{"compound": "cubic Ca2Ir", "space_group": "Fm-3m, #225", "method": "PBE", "density [g cm⁻³]": 5.55, "E_hull (compound itself excluded from the hull) [meV/atom]": 121, "atomization energy per atom [eV atom⁻¹]": 3.92, "N(EF) [per eV per atom]": 0.90}
{"compound": "orthorhombic Sr6Ni4Ga2O17", "space_group": "C2221, #20", "system": "no spin", "method": "r²SCAN+U", "density [g cm⁻³]": 5.55}
{"compound": "SrAu", "space_group": "Pm-3m", "method": "PBE", "density [g cm⁻³]": 8.32, "E_hull (compound itself excluded from the hull) [meV/atom]": 56, "atomization energy per atom [eV atom⁻¹]": 3.06, "N(EF) [per eV per atom]": 0.74}
{"compound": "rhombohedral NbIO6", "space_group": "R-3, #148", "method": "r²SCAN+D4", "density [g cm⁻³]": 5.36, "E_hull (compound itself excluded from the hull) [meV/atom]": 32}
{"compound": "tetragonal K3Na2AlO4", "space_group": "P42/nnm, #134", "method": "PBE", "density [g cm⁻³]": 2.28, "E_hull (compound itself excluded from the hull) [meV/atom]": 118, "atomization energy per atom [eV atom⁻¹]": 3.68}
{"compound": "Ca2RhSi2", "space_group": "C2/m", "method": "r2SCAN", "density [g cm⁻³]": 3.87, "E_hull (compound itself excluded from the hull) [meV/atom]": 49, "atomization energy per atom [eV atom⁻¹]": 4.55, "N(EF) [per eV per atom]": 0.38}
{"compound": "tetragonal Ti2Sb", "space_group": "I4/mmm, #139", "method": "r2SCAN", "density [g cm⁻³]": 6.37, "E_hull (compound itself excluded from the hull) [meV/atom]": -24, "atomization energy per atom [eV atom⁻¹]": 4.52, "N(EF) [per eV per atom]": 0.70}
{"compound": "hexagonal Ca3Cu2P2S", "space_group": "P63/mmc, #194", "method": "r²SCAN+rVV10", "density [g cm⁻³]": 3.65, "atomization energy per atom [eV atom⁻¹]": 4.48}
{"compound": "orthorhombic barium titanate", "space_group": "Cmcm, #63", "lab value": "BaTiO3 (phase not stated): density = 6.017 g/cm³ (annealed commercial powder, X-ray diffraction)", "method": "r²SCAN+rVV10", "density [g cm⁻³]": 5.86, "E_hull (compound itself excluded from the hull) [meV/atom]": 95, "atomization energy per atom [eV atom⁻¹]": 6.53}
{"compound": "orthorhombic Th2IrN3", "space_group": "Immm, #71", "system": "no spin", "method": "r²SCAN+rVV10", "density [g cm⁻³]": 13.09, "atomization energy per atom [eV atom⁻¹]": 7.23, "N(EF) [per eV per atom]": 0.285}
{"compound": "TlPb2Cl2F5", "space_group": "C2/m", "method": "r²SCAN+rVV10", "density [g cm⁻³]": 6.41, "atomization energy per atom [eV atom⁻¹]": 3.57}
{"compound": "rhombohedral LaCdI", "space_group": "R-3m, #166", "method": "r²SCAN+rVV10", "density [g cm⁻³]": 5.79, "atomization energy per atom [eV atom⁻¹]": 3.30, "N(EF) [per eV per atom]": 0.554}